Simulation summary

At the MACE-MPA-0+D3(BJ) (machine-learned potential) level, a neutral Se vacancy (site 5 of 5) in Sn4GeSe10 in P-3m1 (45-atom cell, from the pure elements) shows a ΔEf of 1.33 eV.